{"formula": "ordered Mg0.25Zn0.75S", "sg": "P3m1, #156", "case": "-1.2% uniaxial strain along [0001]", "xc": "PBEsol", "lowest zone-center optical phonon frequency (negative if imaginary) [cm^-1]": 47.30, "mean high-frequency relative permittivity": 5.499, "n_∞ (orientational average)": 2.345, "extraordinary minus ordinary refractive index": -0.017}